1. Mo$_{2}$S$_{3}$Te [P3m1], uniaxial [0001] strain of -0.75%: B3LYP calculated smallest direct gap 1.763 eV
2. CdSnSe2 [P-6m2]: LDA density of states within about 0.2 eV of the Fermi level 0.105 states/eV per atom
3. BaPdZnAs$_{2}$ [C2/m], under biaxial strain of +1.6% in the (001) plane: PW91 density of states within about 0.2 eV of the Fermi level 0.477 states/eV per atom
4. BaPbHf$_{2}$O$_{6}$ [Pmm2], uniaxial [001] strain of +0.8%: PBEsol mean electron effective mass 0.97 m_e
5. Hf$_{6}$CN$_{5}$ [P$\bar{3}$m1]: PET-MAD-S 1.6 (machine-learned potential) bulk modulus 226 GPa
6. BaGa$_{2}$Al$_{2}$ [C2/m]: PBEsol mean distance from the Ba site to its 16 nearest neighbours 3.513 Å
7. TiTaNbRu$_{3}$ [Pmm2], -2.25% biaxial strain in (001), no Poisson relaxation: PBEsol density of states within about 0.4 eV of the Fermi level 0.727 states/eV per atom, energy relative to the unstrained cell 28.01 meV/atom, mean in-plane stress, positive in tension -14.19 GPa
8. In$_{3}$Al$_{2}$As$_{5}$ [Cm]: PBEsol hole mass (harmonic mean over directions) 0.081 m_e
9. Ca$_{3}$Ru$_{2}$ [P4$_{1}$32]: SevenNet-l3i5 (machine-learned potential) volume 24 Å³/atom
10. LaSc$_{2}$S$_{4}$I [P4/mmm], uniaxial [100] strain of -3%: LDA calculated band gap 0.4 eV
11. MnCoNi$_{4}$Al$_{4}$ [P4mm]: PBEsol net magnetic moment 0.5 μB/atom
12. Ta2NbC3 [Pmc21]: MACE-MPA-0 (machine-learned potential) volume 12 Å³/atom